[PBEsol ΔSCF on r²SCAN+rVV10 geometries] bare Ge(100) p(2×2) surface with tilted dimers, surface Ge atom (bonded to 3 Ge, and to Al of the adsorbate; 0.3 Å below the adsorbate-free surface's top heavy atom) beside intact adsorbed AlMe2Cl, coverage 0.78 per nm² (remark: its lab check passed, but had no case like this; a 3p hole stands in for the 3d one; at best metastable, as a reacted form is lower): BE(Ge 3d5/2) relative to E_vac of the surface prior to adsorption (single-line experimental calibration) = 33.55 eV, germanium 3d5/2 core-electron binding energy shift (ΔCEBE) from the same level in the substrate = -0.27 eV